Calculated properties

r²SCAN predicts that Al-site Cu at the Σ11 (113) symmetric grain boundary ([1-10] tilt axis) of L12-type Al3Sc (one solute atom per 1.11 nm²) (remark: not checked against measurements) has a Rice-Wang change in the work of separation per solute atom (negative if embrittling) (solute at its most stable site on either fracture surface) of -0.03 eV, a change in the work of separation per area (solute at its most stable site on either fracture surface) of 0.00 J/m² and a free-surface segregation energy from a substitutional site in bulk Al3Sc (negative if bound) (solute at its most stable site on either fracture surface) of 0.09 eV. rev-vdW-DF2 gives the cleavage of the N,N'-dimethylacetamidinate ligand from CuO(Me-amd) adsorbed on Cu(111) (both fragments remaining adsorbed) (Me-amd: N,N'-dimethylacetamidinate) (remark: this method missed its lab check) an activation barrier from the adsorbed reactant of 0.80 eV. RPBE//rev-vdW-DF2 predicts that the dissociation of adsorbed Al(CH3)2Cl into adsorbed Al(CH3)2 and Cl on Mo(111) has an activation barrier from the adsorbed reactant of 0.34 eV and an energy of the transition state relative to the gas-phase reactant of -1.76 eV. LAK with a full core hole on r2SCAN geometries gives an O atom (of a hydroxyl; neighbours Ga at 1.89 Å (which has 4 O), Zn at 2.10 Å (4 O); H at 0.970 Å; 0.97 Å from the defect) at interstitial H (charge +1; as a hydroxyl; nearest metals Ga at 2.3 Å, Zn at 2.4 Å, Ga at 3.3 Å, Zn at 3.3 Å and Zn at 3.4 Å) in amorphous 1:3:2 indium-gallium-zinc oxide (1 eV broadening, energy scale calibrated to ZnO's measured peak) (remark: not checked against measurements; a learned potential made the glass) a peak cross-section of the O K-edge absorption (1st of 2 peaks) of 1.84 Mb and a peak cross-section of the O K-edge absorption (2nd of 2 peaks) of 0.49 Mb. harmonic transition-state theory on r2SCAN+rVV10//rev-vdW-DF2 gives the dissociation of adsorbed CH3CHC into adsorbed CH2CHC and H on Co(0001) (remark: the same calculation in rev-vdW-DF2 missed its lab check on barriers) a log10 of the forward rate constant in s⁻¹ (200 °C) of 3.6, a log10 of the forward rate constant in s⁻¹ (300 °C) of 5.1, a log10 of the forward rate constant in s⁻¹ (400 °C) of 6.3 and a log10 of the backward rate constant in s⁻¹ (300 °C, per site at unit coverages) of 3.5. r²SCAN gives an O atom (bonded to 3 In and 1 Ga; 3.60 Å from the defect) at interstitial H (charge +1; as a hydroxyl; nearest metals In at 2.6 Å, In at 2.7 Å, In at 2.7 Å, In at 3.0 Å and Ga at 3.0 Å) in amorphous In-Ga mixed oxide with a molar In-to-Ga ratio of 1:1 (remark: not checked against measurements; a learned potential made the glass; includes a lasting rearrangement of the glass; without the cell's charged background, about 0.2 eV higher per unit of positive charge; with the core hole its sign may differ) an initial-state O 1s binding-energy shift (relative to its element's mean in the defect-free film) of -0.23 eV and an initial-state O 1s binding-energy shift (relative to the same atom without the defect) of -0.04 eV. r²SCAN predicts that a Ga atom (bonded to 4 O; to 5 O without the defect; 3.22 Å from the defect) at an O vacancy holding one H (charge -1; as H on metal; the missing O was bonded to 2 In and 1 Ga; nearest metals In at 1.8 Å, In at 2.2 Å, Ga at 2.9 Å, Ga at 3.2 Å and Ga at 3.2 Å) in amorphous In-Ga mixed oxide with a molar In-to-Ga ratio of 2:1 (remark: not checked against measurements; a learned potential made the glass; it may ionize in a larger cell; metals trap two of the electrons, and in HSE06 such forms are almost never as stable as charge +1; without the cell's charged background, about 0.2 eV higher per unit of positive charge; with the core hole its sign may differ) has an initial-state Ga 1s binding-energy shift (relative to its element's mean in the defect-free film) of -0.02 eV and an initial-state Ga 1s binding-energy shift (relative to the same atom without the defect) of -0.01 eV. r²SCAN predicts that vacancy-compensated Lu-doped Hf0.5Zr0.5O2 in the antipolar Pbca structure, 6.25% Lu on cation sites, 1.56% V_O on O sites (stress-free, one quasi-random Hf15Zr15Lu2O63 cell) (remark: not checked against measurements) has an energy relative to the polar Pca21 phase of -10.1 meV per formula unit. HSE06 + Boltzmann transport with a constant mean free path predicts that orthorhombic yttrium tritelluride (YTe3) (Cmcm) (r2SCAN structure, axes a < c < b) (remark: the same calculation in r2SCAN missed its lab check; without dispersion, so weakly bound layers or chains may lie too far apart; so anisotropic that a polycrystal's value can lie far from the mean; numerically unsure, as it hardly conducts in one direction) has an ordinary weak-field Hall coefficient at 295 K (negative if electron-like) (field along a) of -2.97 ×10⁻¹⁰ m³/C, an ordinary weak-field Hall coefficient at 295 K (negative if electron-like) (field along b) of 0.019 ×10⁻¹⁰ m³/C, an ordinary weak-field Hall coefficient at 295 K (negative if electron-like) (field along c) of -7.03 ×10⁻¹⁰ m³/C and an ordinary weak-field Hall coefficient at 295 K (negative if electron-like) (averaged over directions) of -3.33 ×10⁻¹⁰ m³/C. optB88-vdW//r2SCAN+rVV10 predicts that MoCl5 adsorbed on a full inhibitor layer of (dimethylamino)trimethylsilane (bound by SiMe3(NMe2) + H* → SiC3H9* + C2H7N; 2.7 per nm²), less one molecule per cell, on amorphous Al2O3 with 7.2 OH per nm² (1.11 nm² cell) (remark: not checked against measurements; one patch of a glass that a learned potential made; the slab has a lower form) has a molecular adsorption energy (negative if bound) of -1.56 eV. binary-encounter-Bethe (BEB) theory on Hartree-Fock orbitals with an ωB97M-V threshold gives gaseous ZrCpCl2 (name: dichloro(cyclopentadienyl)zirconium) (remark: not checked against measurements; Hartree-Fock's electronic state may differ from DFT's) a total electron-impact ionization cross section at 8 eV of 0.156 Å², a total electron-impact ionization cross section at 10 eV of 0.471 Å², a total electron-impact ionization cross section at 12 eV of 1.25 Å², a total electron-impact ionization cross section at 15 eV of 3.65 Å², a total electron-impact ionization cross section at 20 eV of 8.27 Å² and a total electron-impact ionization cross section at 30 eV of 14.6 Å². r2SCAN+rVV10 predicts that a C atom (in C6H16MoN3; bonded to N and 3 C) of the adsorbed product of the step O-Mo(NtBu)2(NMe2)* → O-Mo(NtBu)(NMe2)(NH)* + Me2C=CH2 (earlier: Mo(NtBu)2(NMe2)2 binds at O-H and loses NMe2 as HNMe2) on low-cristobalite SiO2 (101) facet terminated by single silanols at 4.9/nm² (coverage 0.61 per nm²) (remark: the product may have lower forms) has a bond length C-N of 1.44 Å, a bond length C-C of 1.53 Å and a height above the adsorbate-free surface's top heavy atom of 2.8 Å. PBE0-D3(BJ)/SMD//B3LYP-D4 with 12 explicit outer waters gives the reaction [Sb(OH)4]⁻ + Cl⁻ + H⁺ ⇌ [SbCl(OH)3]⁻ + H2O in aqueous solution (remark: not checked against measurements, and ωB97M-V/SMD's mean absolute error on binding constants is 1.8 log units) a log10 of the equilibrium constant at 25 °C of 9.3. TASK predicts that hexagonal Li2Pd (P6/mmm) (remark: not checked against measurements; the lattice has imaginary phonons at 295 K in one or more functionals) has a Fermi surface area summed over both spins of 23.7 Å⁻², a mean Fermi velocity of 10.7 ×10⁵ m/s and a density of states at the Fermi level of 0.200 states/(eV atom). DD-PBE0 gives interstitial H in amorphous InGaZnO4 of low density (4.75 g/cm³) (remark: a learned potential made the glass; only 16 of 32 sites gave a value; leaves out levels buried in the valence band) a standard deviation over sites of the filled Kohn-Sham level of H (charge -1) of 0.14 eV. ωB97M-V/SMD//B3LYP-D4 gives the aqueous cleavage of the Si-N bond of Si(OSi(OH)3)(OH)2-NHSiH3 (a cluster model of nitride with silica on it) by OH⁻ (3 further explicit waters, etchant at 1 mol/L, associative path) (remark: this method missed its lab check; ωB97M-V's Si-N barriers are far below those from measured etch rates) a Gibbs energy barrier at 25 °C (largest rise from the reactants or any minimum reached first) of 59.3 kJ/mol, a log10 of the Eyring rate per bond in s⁻¹ (25 °C, 1 mol/L of etchant) of 2.4 and a log10 of the second-order Eyring rate constant per bond in L mol⁻¹ s⁻¹ (25 °C, dilute limit) of 7.3. ωB97M-V/SMD//B3LYP-D4 with 12 explicit outer waters predicts that the aqueous half-reaction [CuBr(H2O)4]⁺ + e⁻ ⇌ [CuBr(H2O)3] + H2O (remark: the method's mean absolute error on like measurements is 0.19 V) has a standard reduction potential vs SHE of 0.41 V. LAK + Landauer transport predicts that the fcc Cu(111) / bcc Mo(001) junction (listed from the bottom up, matched at 9:5 surface cells, strained by up to 1.1%, each crystal's close-packed rows turned from the last one's by 16°) (remark: the same calculation in r2SCAN missed its lab check; an idealized interface) has a specific resistance of 0.829 fΩ m², a mean electron reflection probability (incident from the lower Cu) of 47.1 %, a mean electron reflection probability (incident from the upper Mo) of 50.6 % and a Landauer conductance per area of 0.5890 ×10¹⁵ S/m². LAK ΔSCF on r2SCAN geometries predicts that an In atom (with a share of the trapped electrons; neighbours O at 2.19, 2.31, 2.38 and 2.46 Å; nearest metal Zn at 3.14 Å; 3.68 Å from the defect) at interstitial H (charge -1; as a hydroxyl; nearest metals In at 2.5 Å, Zn at 2.7 Å, In at 2.8 Å, In at 2.8 Å and In at 3.1 Å) in amorphous In-Ga-Zn oxide (In:Ga:Zn = 2:1:3) (remark: not checked against measurements; a learned potential made the glass; it may ionize in a larger cell; metals trap two of the electrons, and in HSE06 such forms are almost never as stable as charge +1; includes a lasting rearrangement of the glass; without the cell's charged background, about 0.2 eV higher per unit of positive charge) has a core-level In 3d binding-energy shift (relative to its element's mean in the defect-free film) of -0.66 eV. r²SCAN gives Sn on Ti's site in amorphous TiN (mean over sites) (remark: a learned potential made the glass) a Bader charge of Sn of 1.23 e, a Bader volume of Sn of 16.0 Å³, a magnetic moment of Sn of 0.0 μB and a distance from Sn to its nearest atom of 2.12 Å. scalar-relativistic r2SCAN predicts that the fluorine–gold neutral-atom pair in isolation (lowest electronic state found, classical scattering by the repulsive part of the potential, Au striking F at rest, by laboratory energy) (remark: not checked against measurements) has a nuclear stopping cross section (at 1137 eV) of 584 eV Å², a nuclear stopping cross section (at 3410 eV) of 1080 eV Å², a nuclear stopping cross section (at 11368 eV) of 1890 eV Å² and a nuclear stopping cross section (at 34103 eV) of 2790 eV Å². ωB97M-V//PBE0-D3(BJ) predicts that the gas-phase reaction SiI(CH3)3 → Si(CH2)(CH3)2 + HI (remark: not checked against measurements) has a reaction enthalpy at 298 K of 310.1 kJ/mol. r2SCAN+rVV10//rev-vdW-DF2 predicts that AlH2(N(CH3)3)* → AlH2* + N(CH3)3* on the Ir(111) surface (remark: this method puts whole depositions too far uphill; a bond is so stretched that an adsorbate may be little more than its pieces) has a reaction energy (each species adsorbed separately) of 0.43 eV. r²SCAN gives a Vac_Si center in sinoite (disilicon dinitride oxide) (charge -4) (remark: such values missed their lab check; the frozen core may make Si's shifts 10 to 20% too large) an initial-state Si 2p binding-energy shift from the perfect crystal (one atom 0.5 Å from the defect's centre) of -3.43 eV, an initial-state Si 2p binding-energy shift from the perfect crystal (one atom 2.7 Å from the defect's centre, the lower in value of 2 sorts there) of -3.65 eV, an initial-state Si 2p binding-energy shift from the perfect crystal (one atom 2.7 Å from the defect's centre, the higher in value of 2 sorts there) of -3.40 eV, an initial-state Si 2p binding-energy shift from the perfect crystal (one atom 3.3 Å from the defect's centre) of -2.22 eV, an initial-state Si 2p binding-energy shift from the perfect crystal (one atom 3.4 Å from the defect's centre) of -1.98 eV and an initial-state Si 2p binding-energy shift from the perfect crystal (one atom 3.8 Å from the defect's centre) of -3.23 eV.